Compound	Space group	Functional	Refractive index in the long-wavelength limit	Electronic dielectric constant	Index of refraction at 589 nm	Birefringence in the long-wavelength limit	Δn at 589 nm	V-number
MoTaHfO6	#163	r²SCAN+U shifted to the HSE06 gap	2.26	5.11	2.36	0.133	0.142	16